Simulation summary

formula  system  functional  remark  result
polar orthorhombic (Pca21) ZrO2 with Si on 6.25% of the cation sites  stress-free, one quasi-random Zr30Si2O64 cell, uniform polarization reversal with oxygen crossing the cation planes, through Pbcm  r2SCAN  not checked against measurements  activation barrier for ferroelectric switching 180.4 meV per formula unit; energy of the polarization-reversed state with respect to the starting state, for a fixed dopant arrangement 0.0 meV per formula unit; P$_s$ = ΔP/2 along the c axis 81.3 μC/cm²
wurtzite GaN containing 8.33 at.% gadolinium relative to total cations  zero stress, single Ga$_{44}$Gd$_4$N$_{48}$ SQS, homogeneous polarization switching via the nonpolar h-BN-like phase  PBEsol  not checked against measurements  activation barrier for ferroelectric switching 397.6 meV per formula unit; energy of the polarization-reversed state with respect to the starting state, for a fixed dopant arrangement 0.4 meV per formula unit
wurtzite GaN doped with Zn on 18.8% of cation sites and charge-compensated by vacancies on 6.25% of the N sites  zero stress, single Ga$_{39}$Zn$_9$N$_{45}$ SQS, homogeneous polarization switching via the nonpolar h-BN-like phase  r2SCAN  not checked against measurements  activation barrier for ferroelectric switching 360.5 meV per formula unit; energy of the polarization-reversed state with respect to the starting state, for a fixed dopant arrangement 14.4 meV per formula unit
wurtzite-type Al$_{0.75}$Sc$_{0.25}$N doped with beryllium on 4.17% of the cation sites and oxygen on 4.17% of the anion sites  stress-free, single Al$_{34}$Sc$_{12}$Be$_2$N$_{46}$O$_2$ special quasirandom structure, lowest-barrier path found without constraints for polarization reversal in 48 formula units  PBEsol  not checked against measurements  activation barrier for ferroelectric switching 61.9 meV per formula unit
polar orthorhombic (Pca21) Hf0.5Zr0.5O2 with Gd on 6.25% of the cation sites and compensating vacancies on 1.56% of the O sites  (111) film at +2% biaxial strain, one quasi-random Hf15Zr15Gd2O63 cell, lowest unconstrained path found for polarization reversal in 32 formula units  r2SCAN+rVV10  not checked against measurements  activation barrier for ferroelectric switching 19.3 meV per formula unit
orthorhombic Pca2₁ HfO$_2$  (111) thin film, +3% biaxial misfit strain, collective polarization reversal with the roles of the polar and spacer layers interchanged  r2SCAN+rVV10  not checked against measurements  activation barrier for ferroelectric switching 44.8 meV per formula unit; P$_s$ = ΔP/2 along the c axis 44.3 μC/cm²; spontaneous polarization along the film normal 25.0 μC/cm²
polar Pca2₁ Hf$_{0.5}$Zr$_{0.5}$O$_2$ containing Sc on 6.25% of cation sites together with compensating O-site vacancies on 1.56% of O sites  (001)-oriented film at +2% epitaxial strain, biaxial, one Hf$_{15}$Zr$_{15}$Sc$_2$O$_{63}$ special quasirandom structure, uniform switching through the t-phase  LDA  not checked against measurements; the tetragonal structure is distorted  activation barrier for ferroelectric switching 44.3 meV per formula unit; energy of the polarization-reversed state with respect to the starting state, for a fixed dopant arrangement 5.9 meV per formula unit; P$_s$ = ΔP/2 along the c axis 47.1 μC/cm²
polar Pca2₁ ZrO$_2$ containing Dy on 6.25% of cation sites together with compensating O-site vacancies on 1.56% of O sites  stress-free, single Zr$_{30}$Dy$_2$O$_{63}$ special quasirandom structure, lowest-barrier path found without constraints for polarization reversal in 32 formula units  PBEsol  not checked against measurements  activation barrier for ferroelectric switching 27.4 meV per formula unit
polar Pca2₁ ZrO$_2$ containing Ba on 3.12% of cation sites together with compensating O-site vacancies on 1.56% of O sites  (111) thin film, -3% epitaxial strain, one Zr$_{31}$BaO$_{63}$ SQS supercell, lowest unconstrained path found for ferroelectric switching of 32 f.u.  HSE06 on r2SCAN+rVV10 geometries  not checked against measurements  activation barrier for ferroelectric switching 21.3 meV per formula unit
wurtzite AlN with Mg on 25% of the cation sites and Zr on 25% of the cation sites  stress-free, one quasi-random Al24Mg12Zr12N48 cell, lowest unconstrained path found for polarization reversal in 48 formula units  r2SCAN+rVV10  not checked against measurements  activation barrier for ferroelectric switching 38.3 meV per formula unit
wurtzite GaN containing 8.33 at.% erbium relative to total cations  stress-free, single Ga$_{44}$Er$_4$N$_{48}$ special quasirandom structure, lowest-barrier path found without constraints for polarization reversal in 48 formula units  HSE06 on r2SCAN+rVV10 geometries  not checked against measurements  activation barrier for ferroelectric switching 94.0 meV per formula unit
polar o-phase ZrO$_2$ with Ce on 6.25% of cation sites, the dopants occupying neighbouring cation planes one after another, perpendicular to the Pca2_1 c axis  Zr$_{30}$Ce$_2$O$_{64}$ cell at zero stress, coherent polarization reversal via the tetragonal structure  PBEsol  not checked against measurements  activation barrier for ferroelectric switching 27.9 meV per formula unit; energy of the polarization-reversed state with respect to the starting state, for a fixed dopant arrangement 0.0 meV per formula unit; P$_s$ = ΔP/2 along the c axis 51.3 μC/cm²
polar orthorhombic (space group No. 29, Pca2_1) ZrO$_2$ containing V on 12.5% of cation sites and compensating cation-site vacancies on 3.12% of cation sites  zero stress, single Zr$_{27}$V$_4$O$_{64}$ SQS, homogeneous polarization switching via Pbcm, O ions crossing the cation planes  r2SCAN+rVV10  not checked against measurements  activation barrier for ferroelectric switching 132.5 meV per formula unit; energy of the polarization-reversed state with respect to the starting state, for a fixed dopant arrangement 7.8 meV per formula unit; P$_s$ = ΔP/2 along the c axis 79.9 μC/cm²
wurtzite AlN containing 8.33 at.% indium relative to total cations  (0001) thin film, -3% epitaxial strain, one Al$_{44}$In$_4$N$_{48}$ SQS supercell, lowest unconstrained path found for ferroelectric switching of 48 f.u.  LDA  not checked against measurements  activation barrier for ferroelectric switching 107.6 meV per formula unit
polar orthorhombic HfO$_2$ with Ce substituting for 6.25% of the cations  (111) thin film, +3% epitaxial strain, one Hf$_{30}$Ce$_2$O$_{64}$ SQS supercell, lowest unconstrained path found for ferroelectric switching of 32 f.u.  r2SCAN  not checked against measurements  activation barrier for ferroelectric switching 19.3 meV per formula unit
polar Pca2₁ Hf$_{0.5}$Zr$_{0.5}$O$_2$ containing Ga on 6.25% of cation sites together with compensating O-site vacancies on 1.56% of O sites  (111) layer under equibiaxial strain of 0%, one Hf$_{15}$Zr$_{15}$Ga$_2$O$_{63}$ special quasi-random cell, domain-wall-free switching through Pbcm with oxygen displaced across the cation layers  r2SCAN  not checked against measurements  activation barrier for ferroelectric switching 155.0 meV per formula unit; energy of the polarization-reversed state with respect to the starting state, for a fixed dopant arrangement 7.2 meV per formula unit; P$_s$ = ΔP/2 along the c axis 72.6 μC/cm²
wurtzite GaN containing 33.3 at.% scandium relative to total cations  (0001) thin film, 0% epitaxial strain, one Ga$_{32}$Sc$_{16}$N$_{48}$ SQS supercell, lowest unconstrained path found for ferroelectric switching of 48 f.u.  r2SCAN+rVV10  not checked against measurements  activation barrier for ferroelectric switching 87.6 meV per formula unit
polar Pca2₁ ZrO$_2$ containing Sr on 3.12% of cation sites together with compensating O-site vacancies on 1.56% of O sites  (111) layer under equibiaxial strain of +2%, one Zr$_{31}$SrO$_{63}$ special quasi-random cell, domain-wall-free switching through Pbcm with oxygen displaced across the cation layers  PBEsol  not checked against measurements  activation barrier for ferroelectric switching 139.8 meV per formula unit; energy of the polarization-reversed state with respect to the starting state, for a fixed dopant arrangement -0.7 meV per formula unit; P$_s$ = ΔP/2 along the c axis 68.6 μC/cm²
polar o-phase ZrO$_2$ with Si on 6.25% of cation sites, the dopants occupying neighbouring cation planes one after another, perpendicular to the Pca2_1 c axis  Zr$_{30}$Si$_2$O$_{64}$ simulation cell under stress-free conditions, homogeneous 180° switching through the Pbcm structure with oxygen crossing the metal-atom planes  PBEsol  not checked against measurements  activation barrier for ferroelectric switching 148.8 meV per formula unit; energy of the polarization-reversed state with respect to the starting state, for a fixed dopant arrangement 0.0 meV per formula unit; P$_s$ = ΔP/2 along the c axis 72.3 μC/cm²
wurtzite GaN with La on 16.7% of the cation sites  stress-free, one quasi-random Ga40La8N48 cell, lowest unconstrained path found for polarization reversal in 48 formula units  r2SCAN  not checked against measurements  activation barrier for ferroelectric switching 58.8 meV per formula unit
wurtzite AlN with O on 6.25% of the anion sites and compensating vacancies on 2.08% of the cation sites  stress-free, Al47N45O3 cell, lowest unconstrained path found for polarization reversal in 48 formula units  r2SCAN  not checked against measurements  activation barrier for ferroelectric switching 80.0 meV per formula unit
wz-AlN:Zn,Mo with 6.25% Zn and 2.08% Mo as percentages of all cation sites  zero stress, single Al$_{44}$Zn$_3$MoN$_{48}$ SQS, homogeneous polarization switching via the nonpolar h-BN-like phase  r2SCAN  not checked against measurements  activation barrier for ferroelectric switching 217.2 meV per formula unit; energy of the polarization-reversed state with respect to the starting state, for a fixed dopant arrangement -5.6 meV per formula unit; P$_s$ = ΔP/2 along the c axis 133.1 μC/cm²
wurtzite Al$_{0.75}$Sc$_{0.25}$N containing 8.33 at.% yttrium relative to total cations  (0001) epitaxial film, biaxial strain of -3%, alloy modelled by one Al$_{32}$Sc$_{12}$Y$_4$N$_{48}$ SQS, spatially uniform P reversal passing through hexagonal BN-like layers  r2SCAN+rVV10  not checked against measurements  activation barrier for ferroelectric switching 502.3 meV per formula unit; energy of the polarization-reversed state with respect to the starting state, for a fixed dopant arrangement 14.7 meV per formula unit
polar orthorhombic (Pca21) ZrO2 with Ti on 6.25% of the cation sites  (111) film at -1% biaxial strain, one quasi-random Zr30Ti2O64 cell, uniform polarization reversal with the polar and spacer layers swapping roles  r2SCAN+rVV10  not checked against measurements  activation barrier for ferroelectric switching 38.7 meV per formula unit; energy of the polarization-reversed state with respect to the starting state, for a fixed dopant arrangement 0.0 meV per formula unit; P$_s$ = ΔP/2 along the c axis 56.2 μC/cm²; spontaneous polarization along the film normal 33.1 μC/cm²
wurtzite AlN containing 4.17 at.% gadolinium relative to total cations  stress-free, single Al$_{46}$Gd$_2$N$_{48}$ special quasirandom structure, lowest-barrier path found without constraints for polarization reversal in 48 formula units  HSE06 on r2SCAN+rVV10 geometries  not checked against measurements  activation barrier for ferroelectric switching 79.9 meV per formula unit
polar orthorhombic (Pca21) Hf0.5Zr0.5O2 with N on 3.12% of the anion sites and compensating vacancies on 1.56% of the O sites  stress-free, one quasi-random Hf16Zr16O61N2 cell, uniform polarization reversal with oxygen crossing the cation planes, through Pbcm  LDA  not checked against measurements  activation barrier for ferroelectric switching 161.3 meV per formula unit; energy of the polarization-reversed state with respect to the starting state, for a fixed dopant arrangement 16.8 meV per formula unit; P$_s$ = ΔP/2 along the c axis 67.1 μC/cm²
polar orthorhombic (Pca21) ZrO2 with Ca on 3.12% of the cation sites and compensating vacancies on 1.56% of the O sites  (111) film at +1% biaxial strain, one quasi-random Zr31CaO63 cell, uniform polarization reversal with the polar and spacer layers swapping roles  r2SCAN  not checked against measurements  activation barrier for ferroelectric switching 35.4 meV per formula unit; energy of the polarization-reversed state with respect to the starting state, for a fixed dopant arrangement 14.1 meV per formula unit; P$_s$ = ΔP/2 along the c axis 45.0 μC/cm²
polar orthorhombic (Pca21) HfO2 with Pb on 6.25% of the cation sites and compensating vacancies on 3.12% of the O sites  stress-free, one quasi-random Hf30Pb2O62 cell, uniform polarization reversal through the tetragonal structure  LDA  not checked against measurements; the tetragonal structure is distorted  activation barrier for ferroelectric switching 91.4 meV per formula unit; energy of the polarization-reversed state with respect to the starting state, for a fixed dopant arrangement 83.2 meV per formula unit; P$_s$ = ΔP/2 along the c axis 45.8 μC/cm²
Ga,F-codoped polar orthorhombic ZrO$_2$ (Pca2₁) with Ga on 3.12% of cation sites and F on 1.56% of anion sites  zero stress, single Zr$_{31}$GaO$_{63}$F SQS, homogeneous polarization switching via Pbcm, O ions crossing the cation planes  LDA  not checked against measurements  activation barrier for ferroelectric switching 123.4 meV per formula unit; energy of the polarization-reversed state with respect to the starting state, for a fixed dopant arrangement 0.1 meV per formula unit; P$_s$ = ΔP/2 along the c axis 67.6 μC/cm²
polar orthorhombic Hf$_{0.5}$Zr$_{0.5}$O$_2$ with Ti substituting for 6.25% of the cations  (001) thin film, in-plane biaxial strain -3%, one Hf$_{15}$Zr$_{15}$Ti$_2$O$_{64}$ quasirandom supercell, homogeneous ferroelectric switching along the polar/spacer layer-exchange path  HSE06 on r2SCAN+rVV10 geometries  not checked against measurements  activation barrier for ferroelectric switching 66.2 meV per formula unit
Ta,N-codoped polar orthorhombic Hf$_{0.5}$Zr$_{0.5}$O$_2$ (Pca2₁) with Ta on 3.12% of cation sites and N on 1.56% of anion sites  stress-free, single Zr$_{16}$Hf$_{15}$TaO$_{63}$N special quasirandom structure, lowest-barrier path found without constraints for polarization reversal in 32 formula units  LDA  not checked against measurements  activation barrier for ferroelectric switching 54.0 meV per formula unit
polar orthorhombic ZrO$_2$ with Ge substituting for 6.25% of the cations  (111)-oriented film at -2% epitaxial strain, biaxial, one Zr$_{30}$Ge$_2$O$_{64}$ special quasirandom structure, uniform switching through the t-phase  r2SCAN+rVV10  not checked against measurements; the path passes a structure below both polar states  activation barrier for ferroelectric switching 3.8 meV per formula unit